With r²SCAN with spin-orbit coupling, we obtain for B6Pb (space group Pm-3m) an E_inv (r2SCAN, negative for inverted bands) of 1.52 eV.
With r²SCAN with spin-orbit coupling, we obtain for Hg2PoS (space group I-42d) an E_inv (r2SCAN, negative for inverted bands) of -1.45 eV.